Simulation summary

[ωB97M-V//ωB97X-D3(BJ)] the gas-phase dissociative electron attachment e⁻ + AsO(OH)2 → AsO(OH) + OH⁻ (remark: not checked against measurements): thermochemical reaction threshold ΔE(0 K) = -0.21 eV
[PBE0-D3(BJ)//ωB97X-D3(BJ)] gas-phase ion-pair formation e⁻ + BF3(SMe2) → BF3⁻ + Me2S⁺ + e⁻ (remark: not checked against measurements): thermochemical reaction threshold ΔE(0 K) = 9.35 eV
[r2SCAN+rVV10] wurtzite GaN with Sc on 8.33% of the cation sites, stress-free, one quasi-random Ga44Sc4N48 cell, lowest unconstrained path found for polarization reversal in 48 formula units (remark: not checked against measurements): ΔEsw (switching barrier) = 109.0 meV per formula unit
[PBE0-D3(BJ)//ωB97X-D3(BJ)] gas-phase dissociative ionization e⁻ + MoOCl(OiPr) → MoO(OiPr) + Cl⁺ + 2 e⁻ (remark: not checked against measurements): thermochemical reaction threshold ΔE(0 K) = 17.29 eV
[r2SCAN ΔSCF on r2SCAN+rVV10 geometries] OH-terminated α-cristobalite SiO2(101) bearing 4.9 single Si–OH groups per square nanometer, C atom (in a molecule with no bond to the surface; bonded to 2 H, N and C; one of 3 alike) of intact adsorbed NEt3, coverage 0.61 per nm² (remark: not checked against measurements): core-level C 1s binding-energy shift (relative to C bonded to 2 H, N and C in gaseous NEt3) = 0.47 eV, initial-state part of the C 1s shift (relative to C bonded to 2 H, N and C in gaseous NEt3) = 1.07 eV, final-state (screening) part of the C 1s shift (relative to C bonded to 2 H, N and C in gaseous NEt3) = -0.60 eV
[DFT (r2SCAN)] oxygen vacancy with incorporated fluorine near the interface between amorphous Al2O3 and the amorphous SiO2 beneath it, 1.2 Å into the amorphous Al2O3 from interface 1 (remark: one site in one model; a nearby site is lower; a lower state of another sort isn't counted; includes a wider rearrangement of the stack; a lower structure may be missing; not checked against measurements): binding energy Eb referenced to an isolated F atom, positive for a bound state, for the Fermi level at the valence band maximum of amorphous Al2O3 = 4.32 eV, Eb(F) at EF = midgap of a-Al2O3 (vs. free F atom, Eb > 0 means bound) = 6.51 eV
[LAK ΔSCF on r2SCAN geometries] a-InGaZnO (In:Ga:Zn = 1:2:1), O atom (neighbours Ga at 1.86 Å (which has 3 O), Ga at 1.89 Å (5 O), Zn at 1.93 Å (4 O); 2.48 Å from the defect) at an O vacancy (charge 0; the missing O was bonded to 2 Ga and 1 Zn; nearest metals Ga at 1.5 Å, Ga at 1.6 Å, Zn at 2.1 Å, Zn at 3.4 Å and Ga at 3.5 Å) (remark: not checked against measurements; a learned potential made the glass): O 1s binding energy relative to the average for oxygen in the defect-free film = -0.12 eV
[DFT (r2SCAN)] Ir (Fm-3m), in tension along [221], other stresses relaxed (remark: past the first instability in r2SCAN): separation of the neighboring iridium atoms pulled apart most under tensile loading to 7.5% strain = 2.912 Å, separation of the neighboring iridium atoms pulled apart most under tensile loading to 8.8% strain = 2.949 Å, separation of the neighboring iridium atoms pulled apart most under tensile loading to 10% strain = 2.987 Å, separation of the neighboring iridium atoms pulled apart most under tensile loading to 11.2% strain = 3.027 Å, separation of the neighboring iridium atoms pulled apart most under tensile loading to 12.5% strain = 3.072 Å
[optB88-vdW//rev-vdW-DF2] CH4/Cu(111) (remark: the same calculation in rev-vdW-DF2 missed its lab check): adsorption energy ΔE_ads (exothermic negative) = -0.16 eV
[LAK on r2SCAN geometries] amorphous In-Zn oxide (In:Zn = 1:1), In atom (neighbours O at 2.12, 2.13, 2.15, 2.20 and 2.23 Å; nearest metal Zn at 3.11 Å; 3.04 Å from the defect) at interstitial H (charge +1; as a hydroxyl; nearest metals In at 2.6 Å, Zn at 2.6 Å, In at 2.7 Å, In at 2.9 Å and In at 3.0 Å) (remark: such values missed their lab check, which had only other elements; a learned potential made the glass; includes a lasting rearrangement of the glass): quadrupole coupling constant C_Q of ¹¹⁵In = 318 MHz, quadrupole asymmetry parameter η = 0.20
[r2SCAN-D4/SMD//B3LYP-D4] the aqueous reaction HF + [Si(OH)3(OIn(OH)3)]⁻ → Si(OH)4 + [InF(OH)3]⁻, undissociated molecules at 1 mol/L in pure water, no explicit solvent (remark: checked against only a few measurements; the continuum hydrates HF too weakly; continuum solvation is poor at so high a charge): ΔG_rxn at 25 °C = -28.4 kJ/mol
[DFT (r2SCAN)] interstitial Ru in a-SiCN:H with 39 at.% H, Fermi level at mid-gap (remark: not checked against measurements; the glass is a bond-switching model): equilibrium charge state = 0.00 e